DFT results

1. β-Si<sub>3</sub>N<sub>4</sub>(0001) surface with 6.0 F atoms and 6.0 NH groups per nm², etch step (*N)2(*NH)SiF + HF(g) → (*N)(*NH)SiF2 + *NH (HF breaking the Si-N back bond (to *N)), cell area 1.50 nm²: r²SCAN+rVV10 zero-point energy correction to the barrier relative to the adsorbed reactant -0.04 eV, transition-state ZPVE relative to that of the separated reactants 0.02 eV, ΔZPE for reactant adsorption 0.06 eV